Simulation summary

We ran ωB97M(2)//PBE0-D3(BJ) on the gas-phase reaction SiH3(nBu) → SiH2 + butane and found that its molar enthalpy of reaction, Δ_rH_m, at 298 K is 222.6 kJ mol⁻¹.